{"formula": "the aqueous oxidation of the Si-Si bond of Si(OH)3-SiH2F (a cluster model of silicon) by peracetic acid", "case": "3 further explicit waters, etchant at 1 mol/L, multistep oxidation", "xc": "LC-ωPBE-D3(BJ)/SMD//B3LYP-D4", "remark": "this method missed its lab check; a lower path may exist", "activation free energy at 25 °C (largest rise from the reactants or any earlier minimum) [kJ/mol]": 71.9, "log10 of the pseudo-first-order Eyring rate constant per bond in s⁻¹ at 25 °C and 1 mol/L etchant": 0.2}
{"formula": "Zr silicate Zr-O scission by OH⁻ (ZrF3-OSi(OH)3 cluster, aqueous phase)", "case": "3 more waters included explicitly, 1 mol dm⁻³ etchant, proceeds by hydrolysis", "xc": "ωB97M-V/C-PCM//B3LYP-D4", "remark": "this method missed its lab check; the metal has fewer neighbors than in many solids, so may react far more easily than its film; the metal may hold too few waters; ωB97M-V's barriers on metals are below measured ones; forms with a further bridge, which can be much lower, were left out", "activation free energy at 25 °C (largest rise from the reactants or any earlier minimum) [kJ/mol]": 63.1, "log10 of the pseudo-first-order Eyring rate constant per bond in s⁻¹ at 25 °C and 1 mol/L etchant": 1.7}
{"formula": "the aqueous oxidation of the Si-H bond of Si(SiH3)3-H (a cluster model of silicon) by H2O2", "case": "1 further explicit water, etchant at 1 mol/L, an alternative to the lowest path found, one-step oxidation", "xc": "ωB97M-V/SMD//B3LYP-D4", "remark": "this method missed its lab check; a closed shell was kept, though an open one is lower; probably too high, as this functional overestimates saddles with a long O-O bond", "activation free energy at 25 °C (largest rise from the reactants or any earlier minimum) [kJ/mol]": 184.5}
{"formula": "Si-N bond scission by aqueous HCl in Si(NH2)2F-NHSiH3 (a model cluster for Si3N4)", "case": "associative mechanism, 3 additional explicit waters, preformed etchant complex at 1 mol/L", "xc": "PBE0-D3(BJ)/SMD//B3LYP-D4", "remark": "this method missed its lab check; probably overstates the barrier, as another protonated group would leave first; another of the molecules may react from a side branch more easily; ωB97M-V's Si-N barriers are far below those from measured etch rates", "activation free energy at 25 °C (largest rise from the reactants or any earlier minimum) [kJ/mol]": 75.3, "log₁₀(k_TST/s⁻¹) per bond (25 °C, [preassociated etchant] = 1 M)": -0.4}